We ran r²SCAN+U on Ni$_2$In$_2$O$_7$ [Fd-3m, #227] and found that its volumetric mass density is 6.90 g/cm³ and its E$_{compound}$ − E$_{competing}$ phases is 44 meV/atom.

When Hf$_3$NiAu$_2$Al$_2$Sn [Imm2, #44] is calculated with PBEsol, the volumetric mass density is 10.96 g/cm³ and the E$_{compound}$ − E$_{competing}$ phases is 73 meV/atom.

When Zr$_{14}$C$_{10}$O$_2$N$_3$ [P-3m1, #164] is calculated with r2SCAN, the volumetric mass density is 6.62 g/cm³, the E$_{compound}$ − E$_{competing}$ phases is 50 meV/atom, the E$_{coh}$ is 7.54 eV atom⁻¹ and the D(E$_F$) is 0.17 per eV per atom.

When La$_2$WO$_6$ [I4$_1$/acd, #142] is calculated with r2SCAN, the volumetric mass density is 6.84 g/cm³, the E$_{compound}$ − E$_{competing}$ phases is 17 meV/atom and the E$_{coh}$ is 6.91 eV atom⁻¹.